{"formula": "H-transfer step from adsorbed CHCCHCHCCH2C to the Ir(100) surface, CHCCHCHCCH2C* → CCH2CCHCHCC* + H*", "xc": "r²SCAN+rVV10//rev-vdW-DF2", "remark": "not checked against measurements", "ΔE_rxn (species adsorbed separately) [eV]": 0.19}
{"formula": "the reaction H2O* → OH* + H* on Mo(110) precovered with 12.5 CO per nm²", "case": "1.12 nm² cell", "xc": "rev-vdW-DF2", "remark": "not checked against measurements", "ΔE_rxn (species adsorbed separately) [eV]": -0.99}
{"formula": "Si(100)-(2×1)-H with singly H-terminated dimer atoms", "case": "reaction Si-H* + Cu(acac)2 → Si-Cu(acac)* + Hacac (ligand exchange on a hydrogen-ended surface), 1.18 nm² cell", "xc": "RPBE//r²SCAN+rVV10", "remark": "not checked against measurements; its electronic state is in doubt", "reaction energy for the lowest-energy site found, between separated reactants and separated products [eV]": 0.66}
{"formula": "Ta3N5 in the amorphous state", "case": "reaction Ta-N + HCl → Ta-Cl + H-N of one molecule with one Ta-N bond, at one 1.92 Å bond picked for a low transition state, with the attacked Ta bonded to 5 N, and the leaving N to 3 Ta at angles of 104° and 141° to the bond", "xc": "r²SCAN+rVV10", "remark": "this method missed its lab check on reaction energies; a learned potential made the glass; other bonds change too; the search is unsure in glasses with a metal; the molecule falls apart with no barrier; the attacked bond doesn't fully break", "Δ_rE relative to the infinitely separated molecule and glass, negative if exoergic [eV]": 0.09}
{"formula": "surface reaction cyclo[CCCHCHCCHCHCH](a) → CHCHCCCHCHCCH(a) on the Rh(100) facet", "xc": "optB88-vdW//rev-vdW-DF2", "remark": "not checked against measurements", "ΔE_rxn (species adsorbed separately) [eV]": -1.09}
{"formula": "HCHO* → CH2* + O* on Ru(0001) at a TMM precoverage of 2.9 nm⁻²", "case": "1.02 nm² cell, tmm: trimethylenemethane", "xc": "RPBE//rev-vdW-DF2", "remark": "not checked against measurements", "ΔE_rxn (species adsorbed separately) [eV]": -0.77}
{"formula": "CHOH* → CH* + OH* on the Al/Cu-terminated θ-CuAl2(101) surface", "xc": "rev-vdW-DF2", "remark": "not checked against measurements", "ΔE_rxn (species adsorbed separately) [eV]": -1.36}
{"formula": "the reaction CH2CN* → CH2* + CN* on Ni/Si-terminated NiSi(111)", "xc": "optB88-vdW//rev-vdW-DF2", "remark": "not checked against measurements", "ΔE_rxn (species adsorbed separately) [eV]": 0.36}
{"formula": "H-transfer step from adsorbed CHCHCHCHCHO to the Pt(111) surface, CHCHCHCHCHO* → CHCHCHCHCO* + H*", "xc": "rev-vdW-DF2", "remark": "not checked against measurements", "ΔE_rxn (species adsorbed separately) [eV]": -0.53}
{"formula": "amorphous Si2N2O", "case": "reaction Si-N + CH3OH → Si-OCH3 + H-N of one molecule with one Si-N bond, at one 1.73 Å bond picked for a low transition state, with the attacked Si bonded to 1 O and 3 N, and the leaving N to 3 Si at angles of 93° and 156° to the bond", "xc": "r²SCAN+rVV10", "remark": "this method missed its lab check on reaction energies; a learned potential made the glass; the attacked bond doesn't fully break", "Δ_rE relative to the infinitely separated molecule and glass, negative if exoergic [eV]": -0.01}
{"formula": "the reaction CH2CC* → CH2* + C2* on Al-terminated Ni2Al3(10-11)", "xc": "RPBE//rev-vdW-DF2", "remark": "not checked against measurements", "ΔE_rxn (species adsorbed separately) [eV]": 0.21}
{"formula": "otherwise clean InAs(111)B-2×2", "case": "reaction C2H5* → H* + C2H4(g) (β-hydride elimination; the group's β H atom goes to a surface As atom that is bonded to its site) at two atoms of one trimer (As-C2H5 and bare As), 1.92 nm² cell", "xc": "r²SCAN+rVV10", "remark": "not checked against measurements; other bonds change too; the surface rearranged as it relaxed", "reaction energy to the separated products [eV]": 1.16, "ΔE_r to the adsorbed product state, prior to desorption [eV]": 0.94, "energy of desorption of the gaseous product [eV]": 0.23}
{"formula": "the reaction CHOH* → COH* + H* on Al/Ru-terminated RuAl(110)", "xc": "r²SCAN+rVV10//rev-vdW-DF2", "remark": "not checked against measurements; the slab's lower magnetic state isn't used", "ΔE_rxn (species adsorbed separately) [eV]": -0.82}
{"formula": "a-SiOCN (11 at.% H, Si40O40N18C10H14 supercell)", "case": "reaction Si-C + H2S → Si-SH + H-C of one molecule with one Si-C bond, at one 1.98 Å bond picked for a low transition state and for a low product, with the attacked Si bonded to 2 O, 1 N and 1 C, and the leaving C to 2 H and 2 Si at angles of 97°, 109° and 140° to the bond", "xc": "r²SCAN+rVV10", "remark": "this method missed its lab check on reaction energies; the glass is a bond-switching model; includes a lasting rearrangement of the glass", "Δ_rE relative to the infinitely separated molecule and glass, negative if exoergic [eV]": -2.49}
{"formula": "amorphous InGaZnO4", "case": "reaction In-O + HF → In-F + H-O of one molecule with one In-O bond, at one 2.26 Å bond picked as typical, with the attacked In bonded to 6 O, and the leaving O to 2 Zn and 2 In at angles of 90°, 99° and 132° to the bond", "xc": "rev-vdW-DF2 on r²SCAN+rVV10 geometries", "remark": "the same calculation in r2SCAN+rVV10 missed its lab check on reaction energies; a learned potential made the glass; other bonds change too; the search is unsure in glasses with a metal; the molecule falls apart with no barrier", "Δ_rE relative to the infinitely separated molecule and glass, negative if exoergic [eV]": 0.56}
{"formula": "fully dehydroxylated α-quartz SiO2(0001) surface terminated by siloxane bridges", "case": "reaction H2O → OH* + H* (dissociative adsorption), 1.44 nm² cell", "xc": "RPBE//r²SCAN+rVV10", "remark": "not checked against measurements", "ΔE from the isolated reactants to the product at the lowest-energy site found [eV]": -0.44}
{"formula": "otherwise adsorbate-free Ge(001)-(2×1)", "case": "reaction NH* → N* + H* (decomposition of an adsorbed fragment; the group's H moves to a surface Ge atom that is two bonds from its site) bridging the two atoms of one dimer (Ge and Ge), 2.56 nm² cell", "xc": "r²SCAN+rVV10", "remark": "not checked against measurements; a state with two lone dangling bonds may have a lower, spin-polarized form; other bonds change too; the surface rearranged as it relaxed", "ΔE_rxn [eV]": 0.59}
{"formula": "amorphous CaMgSi2O6", "case": "reaction Ca-O + HF → Ca-F + H-O of one molecule with one Ca-O bond, mean over 3 typical bonds", "xc": "rev-vdW-DF2 on r²SCAN+rVV10 geometries", "remark": "the same calculation in r2SCAN+rVV10 missed its lab check on reaction energies; a learned potential made the glass; the search is unsure in glasses with a metal; many such bonds gave no path; at some sites the attacked bond doesn't fully break; at some sites it includes a lasting rearrangement of the glass", "Δ_rE relative to the infinitely separated molecule and glass, negative if exoergic [eV]": -0.03}
{"formula": "(2×1)-reconstructed Si0.5Ge0.5(100) surface with each dimer atom terminated by one chlorine atom", "case": "etch step (*Si)SiCl3 + *Ge-Cl → *Si-*Ge + SiCl4(g), where the two that stay were already bonded before the step (SiCl4 leaving, with a neighbour's Cl; once the site has reacted with 2 Cl2), at the Si that starts bonded to Cl at 2.05, Cl at 2.05, Cl at 2.06 and Si at 2.46 Å, whose 2.46 Å bond breaks, 1.22 nm² cell", "xc": "HSE06-D3(BJ)//r²SCAN+rVV10", "remark": "not checked against measurements; includes the strain of a crowded layer; may include the relief of strain in an etched pit; one random arrangement of the alloy", "energy change to the adsorbed products prior to desorption [eV]": -0.62}
{"formula": "PH3* → PH2* + H* on the Al-terminated NiAl(100) surface", "xc": "RPBE//rev-vdW-DF2", "remark": "not checked against measurements", "ΔE_rxn (species adsorbed separately) [eV]": -1.14}
{"formula": "reaction Hf(MeCp)2(CH3)* → Hf(MeCp)2* + CH3* on Si-terminated HfSi(210) (axes b < c < a)", "xc": "rev-vdW-DF2", "remark": "this method puts whole depositions too far uphill", "ΔE_rxn (species adsorbed separately) [eV]": 0.65}
{"formula": "SiH2I2* → SiH2I* + I* on the Si-terminated Mo3Si(110) surface with 3.7 PF3/nm² preadsorbed", "case": "1.35 nm² cell", "xc": "r²SCAN+rVV10//rev-vdW-DF2", "remark": "not checked against measurements; the layer rearranges into a higher form than its reference, and a lower one may exist", "ΔE_rxn (species adsorbed separately) [eV]": -0.70}
{"formula": "LaAlO3 in the amorphous state", "case": "reaction La-O + HBr → La-Br + H-O of one molecule with one La-O bond, at one 2.32 Å bond picked for a low product, with the attacked La bonded to 6 O, and the leaving O to 4 La at angles of 108°, 112° and 126° to the bond", "xc": "rev-vdW-DF2 on r²SCAN+rVV10 geometries", "remark": "the same calculation in r2SCAN+rVV10 missed its lab check on reaction energies; a learned potential made the glass; other bonds change too; the search is unsure in glasses with a metal; the molecule falls apart with no barrier; the attacked bond doesn't fully break", "Δ_rE relative to the infinitely separated molecule and glass, negative if exoergic [eV]": -1.04}
{"formula": "splitting of surface-bound SiH2I2 into adsorbed SiH2I and one iodine adatom on the silicon-terminated (111) face of NiSi2 precovered with 8.7 chlorine atoms per square nanometer", "case": "1.15 nm² cell", "xc": "rev-vdW-DF2", "remark": "not checked against measurements; the surface itself rearranges; the layer rearranges into a higher form than its reference, and a lower one may exist; an adsorbed state may be short-lived", "ΔE_rxn (species adsorbed separately) [eV]": 1.44}